Computed values

a free-standing (-111) film of 5 cation layers cut from monoclinic (P21/c) HfO2, at -3% biaxial strain, bare | LDA on r²SCAN+rVV10 geometries (remark: not checked against measurements) | surface energy (mean of both faces, relative to the equally strained crystal) 1.32 J/m2 | energy relative to the bulk monoclinic (P21/c) phase without strain 384.5 meV per cation | energy of the equally strained crystal that it was cut from relative to the bulk monoclinic (P21/c) phase without strain 47.2 meV per cation | magnitude of the difference between its faces' vacuum levels 0.00 eV